a-InGaZnO₄, O atom (bonded to 2 In and 2 Zn; 3.44 Å from the defect) at an O vacancy (charge 0; the missing O was bonded to 2 Ga and 1 Zn; nearest metals Ga at 2.3 Å, Zn at 2.7 Å, Ga at 3.1 Å, Ga at 3.2 Å and Zn at 3.5 Å) | HSE06 on r²SCAN geometries (remark: such values missed their lab check; a learned potential made the glass; includes a lasting rearrangement of the glass) | quadrupole coupling C_Q of ¹⁷O 2.58 MHz